Computed values

Compound  System  Functional  Remark  Result
Cl substituting for Al at the metastable form of the coincidence interface of Al3Sc(111) with N-terminated wurtzite AlN(000-1)  lowest-energy site, one solute atom per 1.16 nm², 4:13 surface unit cell match, twist angle 13.9°, AlN strain 3.2% and 3.2%  r2SCAN  an idealized interface, with no sites tried inside the AlN; the clean interface may be only metastable  shortest Cl-Al distance from the solute 2.44 Å; shortest Cl-Sc distance from the solute 2.54 Å; shortest Cl-N distance from the solute 2.91 Å; Bader charge of the Cl solute -0.94 e; Voronoi volume of the Cl solute 20.7 Å³
Sc-site Cl at the [001] symmetric tilt Σ5 (310) boundary in the L1₂ intermetallic Al3Sc  solute at its minimum-energy site, area per solute 1.06 nm²  r2SCAN  -  shortest Cl-Al distance from the solute 2.52 Å; shortest Cl-Sc distance from the solute 2.57 Å; Voronoi volume of the Cl solute 21.3 Å³
Cl on the Cu site at the (101)[010] symmetric tilt grain boundary in θ-CuAl2  solute at its minimum-energy site, area per solute 0.92 nm²  r2SCAN  a lower structure of the clean boundary exists  shortest Cl-Al distance from the solute 2.22 Å; Bader charge of the Cl solute -1.12 e; Voronoi volume of the Cl solute 18.2 Å³